First-principles data

According to HSE06 ΔSCF on r²SCAN geometries, an In atom (with a share of the trapped electrons; neighbours O at 2.13, 2.22 and 2.32 Å; nearest metal Zn at 2.65 Å; 1.7 Å from the defect) at an O vacancy (charge 0; the missing O was bonded to 1 In and 2 Zn; nearest metals In at 1.7 Å, Zn at 1.7 Å, Zn at 2.9 Å, Ga at 3.1 Å and Ga at 3.3 Å) in a-InGaZnO4 (low density, 5.24 g/cc) (remark: not checked against measurements; a learned potential made the glass) has a core-electron binding energy shift ΔCEBE of In 3d from the In mean in the defect-free film of -0.27 eV.